We ran MACE-MPA-0+D3(BJ) (machine-learned potential) on Na2LiBiO4 (Fmmm) (remark: doubtful: the cell and its end members may not have kept one structure) and found that its alloy formation enthalpy from the I4/mmm parent compounds Li3BiO4 and Na3BiO4 is 35.27 meV/atom.

We ran r²SCAN on ordered Na2.5Li0.5BiO4 (Cmmm, orthorhombic) (remark: doubtful: the cell and its end members may not have kept one structure) and found that its alloy formation enthalpy from the I4/mmm parent compounds Li3BiO4 and Na3BiO4 is 5.406 meV/atom.